First-principles data

* trigonal Rh₅Cu in P3̄m1: HSE mean atomic volume 13.3 Å^3/atom
* trigonal Mo₂Pt₂Se₇Te in P3m1: rev-vdW-DF2 mean atomic volume 21.8 Å^3/atom
* Ag3Pd2Sn in C2, at 10 GPa: PET-OMAD-S (machine-learned potential) mean atomic volume 15.5 Å^3/atom
* MgTiVO4 in Cm: GGA-PBEsol (remark: not the ground state) mean atomic volume 10.1 Å^3/atom
* IrPt2PdSi4 in Pm: GGA-PBEsol mean atomic volume 14.6 Å^3/atom
* CdGa2O4 in R3m: GGA-PBEsol mean atomic volume 11.5 Å^3/atom
* mu-Ta₇Co₆, -0.5% biaxial strain in the (0001) plane: r²SCAN mean atomic volume 14.0 Å^3/atom
* trigonal HfPt₂Se₅Te in P3m1, +0.75% biaxial strain in the (0001) plane: r²SCAN+rVV10 mean atomic volume 23.5 Å^3/atom
* Sc4TiAsTe2 in P2/m: r²SCAN+rVV10 (remark: not the ground state) mean atomic volume 23.7 Å^3/atom
* trigonal NbSi₂C₃ in P3m1, at 6 GPa: GGA-PBEsol mean atomic volume 11.2 Å^3/atom
* Si2GeSn in P2/m, +1.5% biaxial strain in the (010) plane: GFN1-xTB (tight binding) mean atomic volume 25.1 Å^3/atom
* Ga2Al2NSb3 in P3m1: PET-OMat-S (machine-learned potential) mean atomic volume 24.9 Å^3/atom
* triclinic NaCuI₆ in P1̄: PBEsol+U (remark: doubtful: it relaxed to a cell whose proportions differ from the given one's by over 8%) mean atomic volume 38.7 Å^3/atom
* tetragonal FePt₂Ni in P4/mmm, -0.75% biaxial strain in the (001) plane: PET-OMat-S (machine-learned potential) mean atomic volume 13.5 Å^3/atom
* tetragonal ordered InP₀.₅Sb₀.₅ in P4̄m2, at 6 GPa: vdW-DF3-opt2 mean atomic volume 22.5 Å^3/atom
* K3Mg2F7 in I4/mmm, -1% biaxial strain in the (001) plane: r²SCAN mean atomic volume 13.6 Å^3/atom